| formula | symmetry | system | functional | result |
|---|---|---|---|---|
| Br4ClILa2 | Amm2, orthorhombic | external pressure of 1 GPa | r2SCAN | maximum distance from Cl to its first-shell neighbors 2.834 angstrom; (V − V0)/V0 -7.001 % |
| LuFCl2 | C2/c | at 16 GPa | r2SCAN | maximum distance from Cl to its first-shell neighbors 3.252 angstrom; (V − V0)/V0 -15.56 % |
| BrCl2HRb4 | P2/m, monoclinic | uniaxial strain ε = +0.5% along [100] | HSE06 | maximum distance from Cl to its first-shell neighbors 3.407 angstrom; average Poisson strain -0.145 % |
| B2Cl3I3 | Pm, monoclinic | external pressure of 3 GPa | HSE06+D3 | maximum distance from Cl to its first-shell neighbors 1.730 angstrom; (V − V0)/V0 -27.39 % |
| PdSe2Br2Cl4 | P-1 | at 4 GPa | r2SCAN+D3(BJ) | maximum distance from Cl to its first-shell neighbors 2.302 angstrom; (V − V0)/V0 -17.45 % |